DFT results

When PdLi (No. 187) is calculated with r2SCAN meta-GGA, the shear modulus of elasticity is 36 GPa and the modulus of elasticity is 94 GPa.

When ZnMg₃Te₄ (No. 215) is calculated with strained cells' stresses (r2SCAN+rVV10), the AMSET input longitudinal modulus is 62 GPa.

When the (111) Cu₃Pd₄La₂ surface (No. 64) is calculated with r2SCAN meta-GGA, the surface energy γ is 1.30 J/m².

When Sr2GeO4 (P21/c) is calculated with phonons at Γ and the response to a field (r2SCAN), the static dielectric constant used in AMSET is 12.2 and the effective polar optical phonon energy is 48 meV.

We ran r2SCAN meta-GGA on Ti₅ON₄ (No. 71) and found that its shear modulus of elasticity is 174 GPa and its modulus of elasticity is 432 GPa.

When cubic VSrO₃ (No. 221) is calculated with r2SCAN, for the best-conducting or the mean polarisation, the ħω_p of the lowest plasmon (most conductive polarisation or polarisation average) is 1.36 eV.

We ran r2SCANh on YPaTe4 (R-3m) (remark: without LO-TO splitting) and found that its maximum zone-center phonon frequency (no LO-TO splitting) is 134 cm^-1.

We ran r2SCAN meta-GGA on InZnAg₃ (No. 11) and found that its ρ is 9.49 g/cm^3, its energy above the convex hull of competing phases is 24 meV atom⁻¹, its energy of cohesion is 2.53 eV per atom and its N(E_F) is 0.24 per eV per atom.

When the (110) β-Mo₂HfO₈ surface (No. 15) is calculated with r2SCAN meta-GGA, the ionisation energy is 9.23 eV.

When K2HgSnSe4 (I-42m) is calculated with HSE06 hybrid DFT, the a-axis lattice thermal conductivity at room temperature (BTE, HSE06) is 0.37 W/mK, the HSE06-BTE κ_l ∥ b at room temperature is 0.37 W/mK, the HSE06 lattice thermal conductivity κ_lat in the c direction at room temperature from the phonon Boltzmann equation is 1.25 W/mK, the thermal-conductivity-weighted median phonon mean free path at room temperature from HSE06 BTE calculations is 8.4 nm, the mean phonon thermal conductivity κ_ph at room temperature for isotopically pure material (Boltzmann transport, HSE06) is 0.67 W/mK and the relative contribution of four-phonon processes to the scattering of heat-carrying modes at room temperature, from the Boltzmann transport equation with HSE06 is 18.7 %.

When Zn₂Ti₄N (No. 227) is calculated with r2SCAN meta-GGA, the shear modulus of elasticity is 72 GPa and the modulus of elasticity is 186 GPa.

When SrLa2O4 (Pnma) is calculated with HSE06 hybrid DFT, the average volume per atom is 16.8 Å^3/atom.